{"formula": "monoclinic AuAl", "sg": "P21/m", "xc": "optB88-vdW", "density of states within about 0.2 eV of the Fermi energy [states/eV per atom]": 0.231}
{"formula": "La3ZnO", "sg": "Pm-3m", "xc": "r2SCAN meta-GGA", "density of states within about 0.2 eV of the Fermi energy [states/eV per atom]": 0.664}
{"formula": "CuAl2GeO6", "sg": "P-3m1", "xc": "DFT-LDA", "density of states within about 0.2 eV of the Fermi energy [states/eV per atom]": 0.506, "maximum local spin moment [μB]": 0.000}
{"formula": "hexagonal YRu3AlSn", "sg": "P-6m2", "xc": "revTPSS", "remark": "doubtful", "density of states within about 0.2 eV of the Fermi energy [states/eV per atom]": 1.217}
{"formula": "tetragonal NbW2Re4", "sg": "I4mm", "xc": "DFT-LDA", "density of states within about 0.2 eV of the Fermi energy [states/eV per atom]": 0.864}
{"formula": "monoclinic HfSn2Te6", "sg": "C2/m", "case": "-1% uniaxial strain along [001]", "xc": "HSE06+D3(BJ)", "remark": "doubtful", "density of states within about 0.2 eV of the Fermi energy [states/eV per atom]": 0.290}
{"formula": "hexagonal YAuSi", "sg": "P63/mmc", "xc": "HSE06 hybrid DFT", "density of states within about 0.2 eV of the Fermi energy [states/eV per atom]": 0.366, "Voigt–Reuss–Hill shear modulus [GPa]": 56.74, "Hill-averaged Young's modulus [GPa]": 144.2, "elastic constant C11 [GPa]": 226.9, "elastic constant C12 [GPa]": 84.08, "elastic constant C13 [GPa]": 65.79}
{"formula": "tetragonal Au3Pd4", "sg": "I4/mmm", "xc": "DFT-LDA", "density of states within about 0.2 eV of the Fermi energy [states/eV per atom]": 1.056}
{"formula": "CoPdPt", "sg": "Imm2", "xc": "DFT (PBEsol)", "density of states within about 0.2 eV of the Fermi energy [states/eV per atom]": 0.940, "⟨vF⟩ [10⁵ m/s]": 3.486, "electron spin polarization in an energy window around EF [%]": -54.18, "maximum local spin moment [μB]": 1.971}
{"formula": "rhombohedral Zr5Si4", "sg": "R-3m", "case": "+0.75% biaxial strain in the (0001) plane", "xc": "WC", "density of states within about 0.2 eV of the Fermi energy [states/eV per atom]": 0.358}
{"formula": "tetragonal TaV7", "sg": "I4/mmm", "case": "at 8 GPa", "xc": "HISS", "density of states within about 0.2 eV of the Fermi energy [states/eV per atom]": 1.091}
{"formula": "monoclinic Hf2MnTe4", "sg": "C2/m", "xc": "r2SCAN meta-GGA", "density of states within about 0.2 eV of the Fermi energy [states/eV per atom]": 0.415, "electron spin polarization in an energy window around EF [%]": 3.52, "maximum local spin moment [μB]": 4.153}
{"formula": "orthorhombic W2Co3PtNi2", "sg": "Pmm2", "case": "on the lattice of Fe2Co3PtNi2", "xc": "r2SCAN meta-GGA", "density of states within about 0.2 eV of the Fermi energy [states/eV per atom]": 0.740, "Voigt–Reuss–Hill shear modulus [GPa]": 131.7, "Hill-averaged Young's modulus [GPa]": 350.3, "Poisson's ratio (Voigt–Reuss–Hill average)": 0.330, "polycrystalline P-wave velocity [km/s]": 5.834, "aggregate shear-wave velocity VS [km/s]": 2.941}
{"formula": "Pd", "xc": "DFT (PBEsol)", "remark": "doubtful", "density of states within about 0.2 eV of the Fermi energy [states/eV per atom]": 2.205}
{"formula": "BaPdZn3", "sg": "Pm-3m", "case": "at 4 GPa", "xc": "r2SCAN meta-GGA", "density of states within about 0.2 eV of the Fermi energy [states/eV per atom]": 0.450}
{"formula": "hexagonal Mn2Ge", "sg": "P63/mmc", "xc": "DFT (PBEsol)", "density of states within about 0.2 eV of the Fermi energy [states/eV per atom]": 0.953, "electron spin polarization in an energy window around EF [%]": -20.04, "maximum local spin moment [μB]": 2.191, "magneto-crystalline anisotropy energy per atom (positive values indicate an easy axis) [meV atom⁻¹]": 0.163, "E_MCA/V (easy axis positive) [MJ/m³]": 2.155, "orbital magnetic moment μL of the most magnetic species [μB]": 0.029}
{"formula": "orthorhombic La4SbTe3", "sg": "Cmmm", "xc": "r2SCAN meta-GGA", "density of states within about 0.2 eV of the Fermi energy [states/eV per atom]": 0.554}
{"formula": "tetragonal La2Ni3MnSi4", "sg": "P-4m2", "xc": "r2SCAN meta-GGA", "density of states within about 0.2 eV of the Fermi energy [states/eV per atom]": 0.512, "electron spin polarization in an energy window around EF [%]": 7.45, "Voigt–Reuss–Hill shear modulus [GPa]": 64.36, "Hill-averaged Young's modulus [GPa]": 162.7, "elastic constant C11 [GPa]": 201.8, "elastic constant C12 [GPa]": 55.15}
{"formula": "cubic Sc2Pt6B", "sg": "Fm-3m", "case": "on the lattice of Sc2Ni6B", "xc": "HSE06 hybrid DFT", "density of states within about 0.2 eV of the Fermi energy [states/eV per atom]": 0.766}
{"formula": "monoclinic MnPd2Ni6", "sg": "C2/m", "xc": "WC", "density of states within about 0.2 eV of the Fermi energy [states/eV per atom]": 1.280, "electron spin polarization in an energy window around EF [%]": -61.18, "maximum local spin moment [μB]": 3.462}
{"formula": "orthorhombic Mn4FeGe", "sg": "Cmmm", "xc": "DFT (PBEsol)", "remark": "doubtful", "density of states within about 0.2 eV of the Fermi energy [states/eV per atom]": 0.992, "electron spin polarization in an energy window around EF [%]": -9.09, "maximum local spin moment [μB]": 2.241}
{"formula": "monoclinic ZrTiTe4", "sg": "P2/m", "case": "-2% uniaxial strain along [001]", "xc": "r²SCAN+D3(BJ)", "remark": "doubtful", "density of states within about 0.2 eV of the Fermi energy [states/eV per atom]": 0.300}
{"formula": "monoclinic Ca3Hg2As4", "sg": "C2/m", "case": "on the lattice of Ca3Zn2As4", "xc": "r2SCAN meta-GGA", "density of states within about 0.2 eV of the Fermi energy [states/eV per atom]": 0.118, "Voigt–Reuss–Hill shear modulus [GPa]": 34.80, "Hill-averaged Young's modulus [GPa]": 89.66, "Poisson's ratio (Voigt–Reuss–Hill average)": 0.288, "polycrystalline P-wave velocity [km/s]": 4.140, "aggregate shear-wave velocity VS [km/s]": 2.258}
{"formula": "MoSn2S4Se2", "sg": "C2/m", "case": "-1% biaxial strain in the (001) plane", "xc": "rev-vdW-DF2", "density of states within about 0.2 eV of the Fermi energy [states/eV per atom]": 0.434, "electron spin polarization in an energy window around EF [%]": 35.55, "maximum local spin moment [μB]": 0.671, "strain energy Es [meV atom⁻¹]": 1.779, "direction-averaged in-plane stress σip (positive for tension) [GPa]": -1.304}